Calculated properties

Crystal, Space group, Functional, Result
Rb2Li2TiTe4, P42/mcm, r²SCAN+rVV10, total magnetic moment per atom 0.0 μB/atom
defect chalcopyrite mercury thiogallate, -, an optimally tuned hybrid (PBE-based), tuned fraction of short-range exact exchange 26.2 %; spread of the Wannier function used for tuning 2.33 Å²
Li2SiS3, Cmc21, "r²SCAN+rVV10, for one domain at 0 K", magnitude of the longitudinal piezoelectric coefficient d_33 along c 7.0 pC/N
WTc3AlB4, Pmm2, "a learned potential, which relaxed it where DFT didn't", volume of the structure optimised with an ML potential alone 10.24 Å^3/atom; formation energy ΔE_f predicted by a machine-learned interatomic potential (MLIP) for its own relaxed structure -0.383 eV/atom; MLIP E_hull (MLIP-relaxed structure) 40 meV per atom